First-principles data

α-quartz SiO2(10-10) with 7.6 vicinal silanols per nm², etch step (*O)3SiF + Cl2(g) → (*O)2SiClF + *OCl (Cl2 breaking the Si-O back bond), 1.31 nm² cell
functional: transition-state theory on rev-vdW-DF2//r²SCAN+rVV10
remark: r2SCAN+rVV10 missed its lab check on barriers; a lower path may exist; the reference surface relaxed to a lower form
log10 of the elementary-step rate per free surface site in s⁻¹ from the gas at p = 1 Torr and T = 25 °C: -53.0
log10 of the elementary-step rate per free surface site in s⁻¹ from the gas at p = 1 Torr and T = 250 °C: -29.2
log10 of the elementary-step rate per free surface site in s⁻¹ from the gas at p = 1 Torr and T = 600 °C: -16.3
log10 of the rate constant in s⁻¹ for passage from the adsorbed state through the TS at 25 °C: -48.3
log10 of the rate constant in s⁻¹ for passage from the adsorbed state through the TS at 250 °C: -22.4
log10 of the rate constant in s⁻¹ for passage from the adsorbed state through the TS at 600 °C: -8.6